Computed values

CALYO (CaYAlO4) in No. 107 / r2SCAN+rVV10 / conduction-band density of states effective mass 0.59 m_0 / DOS effective mass md* for holes 3.19 m_0 / smallest splitting between the lowest and next conduction bands near the conduction band minimum 1.51 eV / electron effective mass in the lightest direction 0.54 m_0 / electron effective mass in the heaviest direction 0.74 m_0 / energy separation between the CBM and the opposite-spin conduction band edge 0.00 eV
Li4Hf3S8 in No. 166 / r2SCAN+rVV10 / conduction-band density of states effective mass 1.38 m_0 / DOS effective mass md* for holes 1.86 m_0 / smallest splitting between the lowest and next conduction bands near the conduction band minimum 0.00 eV / electron effective mass in the lightest direction 0.54 m_0 / electron effective mass in the heaviest direction 1.59 m_0 / energy separation between the CBM and the opposite-spin conduction band edge 0.00 eV
Ba3MoO6 in No. 148 / r2SCAN+rVV10 / conduction-band density of states effective mass 2.91 m_0 / DOS effective mass md* for holes 14.71 m_0 / smallest splitting between the lowest and next conduction bands near the conduction band minimum 0.12 eV / electron effective mass in the lightest direction 1.36 m_0 / electron effective mass in the heaviest direction 1.68 m_0 / energy separation between the CBM and the opposite-spin conduction band edge 0.00 eV
Ba5Sb2O2 in No. 123 / r²SCAN / conduction-band density of states effective mass 0.31 m_0 / DOS effective mass md* for holes 0.60 m_0 / smallest splitting between the lowest and next conduction bands near the conduction band minimum 0.55 eV / electron effective mass in the lightest direction 0.18 m_0 / electron effective mass in the heaviest direction 0.48 m_0 / energy separation between the CBM and the opposite-spin conduction band edge 0.00 eV